When LuAgMgTe3 in P3m1 is calculated with r²SCAN, the mass density is 5.94 g/cm^3, the formation energy ΔEcp relative to the most competing phases is 55 meV atom⁻¹ and the E_coh per atom is 3.59 eV per atom.
When Ca2YSi5 in Amm2 is calculated with r²SCAN+rVV10, the mass density is 3.05 g/cm^3, the formation energy ΔEcp relative to the most competing phases is 36 meV atom⁻¹, the E_coh per atom is 4.65 eV per atom and the total DOS at the Fermi energy is 0.27 per eV per atom.
When Sn16Te7O40 in P1 is calculated with r²SCAN+rVV10, the mass density is 6.47 g/cm^3, the formation energy ΔEcp relative to the most competing phases is 34 meV atom⁻¹ and the E_coh per atom is 4.64 eV per atom.
We ran r²SCAN+rVV10 on nickel disulfide in P-3m1 and found that its mass density is 4.35 g/cm^3, its formation energy ΔEcp relative to the most competing phases is 113 meV atom⁻¹, its E_coh per atom is 4.03 eV per atom and its total DOS at the Fermi energy is 0.41 per eV per atom. In the lab, NiS2 (vaesite, Pa-3) shows a density of 4.45 g/cm³ (calculated from X-ray cell).
We ran r²SCAN on LiCa2AlSi2 in P2_1/m and found that its mass density is 2.26 g/cm^3, its formation energy ΔEcp relative to the most competing phases is 17 meV atom⁻¹, its E_coh per atom is 3.61 eV per atom and its total DOS at the Fermi energy is 0.10 per eV per atom.
When Ba4AlTaO8 in P2_1/c is calculated with r²SCAN, the mass density is 6.36 g/cm^3, the formation energy ΔEcp relative to the most competing phases is -23 meV atom⁻¹ and the E_coh per atom is 6.23 eV per atom.
When Cu4CdZnP16 in P-1 is calculated with r²SCAN+rVV10, the mass density is 4.04 g/cm^3, the formation energy ΔEcp relative to the most competing phases is 33 meV atom⁻¹ and the E_coh per atom is 3.61 eV per atom.
When cesium platinum iodide in Fm-3m is calculated with r²SCAN+rVV10, the mass density is 5.58 g/cm^3, the formation energy ΔEcp relative to the most competing phases is -77 meV atom⁻¹ and the E_coh per atom is 2.79 eV per atom.
We ran rev-vdW-DF2 on Rb6Ag3O2 in P-3m1 and found that its mass density is 3.89 g/cm^3 and its total DOS at the Fermi energy is 0.30 per eV per atom.
When Ti3BeB5 in Cmcm is calculated with r²SCAN, the mass density is 4.17 g/cm^3, the formation energy ΔEcp relative to the most competing phases is 100 meV atom⁻¹, the E_coh per atom is 6.29 eV per atom and the total DOS at the Fermi energy is 0.29 per eV per atom.
When WPt in Pmma is calculated with r²SCAN, the mass density is 20.63 g/cm^3, the formation energy ΔEcp relative to the most competing phases is 18 meV atom⁻¹, the E_coh per atom is 7.07 eV per atom and the total DOS at the Fermi energy is 0.60 per eV per atom.
We ran r²SCAN+rVV10 on pyrite-type ZnSe2 in Pa-3 and found that its mass density is 6.01 g/cm^3, its formation energy ΔEcp relative to the most competing phases is 107 meV atom⁻¹ and its E_coh per atom is 2.81 eV per atom.
When LiPd2Ag2 in P6_3/mmc is calculated with PBEsol, the mass density is 9.66 g/cm^3, the formation energy ΔEcp relative to the most competing phases is 40 meV atom⁻¹ and the total DOS at the Fermi energy is 0.40 per eV per atom.
We ran r²SCAN on Tb2O(SeO3)2 in P4_2/ncm and found that its mass density is 6.66 g/cm^3 and its formation energy ΔEcp relative to the most competing phases is -29 meV atom⁻¹.
When RuBe2Si in P4/mmm is calculated with PBEsol, the mass density is 5.77 g/cm^3, the formation energy ΔEcp relative to the most competing phases is 212 meV atom⁻¹ and the total DOS at the Fermi energy is 0.21 per eV per atom.
When ordered In0.75Al0.25P in I-42m is calculated with r²SCAN, the mass density is 4.23 g/cm^3, the formation energy ΔEcp relative to the most competing phases is 3 meV atom⁻¹ and the E_coh per atom is 3.51 eV per atom.
When HfIr6InB in F-43m is calculated with PBEsol, the mass density is 18.74 g/cm^3, the formation energy ΔEcp relative to the most competing phases is 27 meV atom⁻¹ and the total DOS at the Fermi energy is 0.33 per eV per atom.
We ran r²SCAN on ordered Sr0.5Ca0.5CoN in Pmmm and found that its mass density is 4.69 g/cm^3, its formation energy ΔEcp relative to the most competing phases is 16 meV atom⁻¹ and its E_coh per atom is 4.45 eV per atom.
When ThHfO4 in I4_1/a is calculated with r²SCAN, the mass density is 9.78 g/cm^3 and the E_coh per atom is 7.87 eV per atom.
When NaMnTe2 in R-3m is calculated with r²SCAN, the mass density is 5.10 g/cm^3, the formation energy ΔEcp relative to the most competing phases is 37 meV atom⁻¹, the E_coh per atom is 2.93 eV per atom and the total DOS at the Fermi energy is 0.41 per eV per atom. Measurements on NaMnTe2 (P3m1) find a density of 4.068 g/cm³ (single crystal, X-ray density, single-crystal X-ray diffraction).
We ran r²SCAN+rVV10 on AgAl2SbTe2 in I-4m2 and found that its mass density is 4.98 g/cm^3, its formation energy ΔEcp relative to the most competing phases is 22 meV atom⁻¹ and its E_coh per atom is 3.40 eV per atom.
When Cu2Hg2Cd2In2SnS9 in P1 is calculated with r²SCAN+rVV10, the mass density is 5.46 g/cm^3, the formation energy ΔEcp relative to the most competing phases is 52 meV atom⁻¹ and the E_coh per atom is 3.25 eV per atom.
We ran r²SCAN+rVV10 on Ag2CdGeTe3Se in Cm and found that its mass density is 5.95 g/cm^3, its formation energy ΔEcp relative to the most competing phases is 27 meV atom⁻¹ and its E_coh per atom is 2.95 eV per atom.
We ran r²SCAN on Co3GeSi5 in P-3m1 and found that its mass density is 5.61 g/cm^3, its formation energy ΔEcp relative to the most competing phases is 51 meV atom⁻¹, its E_coh per atom is 4.91 eV per atom and its total DOS at the Fermi energy is 0.34 per eV per atom.